Computed values

r2SCAN on HSE06 geometries run on InGaZnO₄ in P2/m, F–F defect pair (Fᵢ–Fᵢ), Ga and Zn ordered in rows, charge -1, spin 1/2, about Cs symmetry, nucleus: O with 1 Ga at 1.97 Å and 3 In at 2.15 to 2.24 Å, 2.48 Å from the atom with the most spin, mean of 2 alike (remark: this charge is never the stable one; in a test radical the isotropic part was over 25% off the all-electron value) finished: isotropic hyperfine interaction with the oxygen-17 nucleus = -9.74 MHz, ¹⁷O anisotropic hfi parameter (A∥ − a)/2 = -8.20 MHz
binary-encounter-Bethe (BEB) theory on Hartree-Fock orbitals with an ωB97M-V threshold run on gaseous Mn(CO)3, name: tricarbonylmanganese (remark: not checked against measurements; Hartree-Fock's electronic state may differ from DFT's) finished: maximum total EI cross section = 10.9 Å², E(σ_max) for electron-impact ionization = 96 eV